formula, space group, functional, result
AgLaBaSe3, "Cmcm, orthorhombic", r²SCAN+SOC, VB split-off energy 0.26 eV; VB spin splitting 0.00 meV; valence-band spin-splitting strength α_v 0.00 eV Å; spin-splitting energy ΔE (CB) 0.00 meV; coefficient α of the linear-in-k spin splitting in the conduction band 0.00 eV Å
Ag3CuIn4Te8, P-4, r²SCAN+SOC, VB split-off energy 0.58 eV; VB spin splitting 0.00 meV; valence-band spin-splitting strength α_v 0.10 eV Å; spin-splitting energy ΔE (CB) 0.00 meV